Computed values

Calculations on an isolated pair of neutral Cd and W atoms (lowest electronic state found, spin-unrestricted) with scalar-relativistic r2SCAN yield an expectation value of the total spin-squared operator S² at r = 0.4 Å of 3.04, an expectation value of the total spin-squared operator S² at r = 0.45 Å of 2.05, an expectation value of the total spin-squared operator S² at r = 0.5 Å of 2.01, an expectation value of the total spin-squared operator S² at r = 0.6 Å of 6.01, an expectation value of the total spin-squared operator S² at r = 0.7 Å of 2.03 and an expectation value of the total spin-squared operator S² at r = 0.8 Å of 2.02.

Calculations on an isolated pair of neutral P and Au atoms (lowest electronic state found, spin-unrestricted) with scalar-relativistic r2SCAN yield an expectation value of the total spin-squared operator S² at r = 0.6 Å of 0.00, an expectation value of the total spin-squared operator S² at r = 0.7 Å of 0.00, an expectation value of the total spin-squared operator S² at r = 0.8 Å of 0.00, an expectation value of the total spin-squared operator S² at r = 0.9 Å of 2.01, an expectation value of the total spin-squared operator S² at r = 1 Å of 2.01 and an expectation value of the total spin-squared operator S² at r = 1.1 Å of 2.01.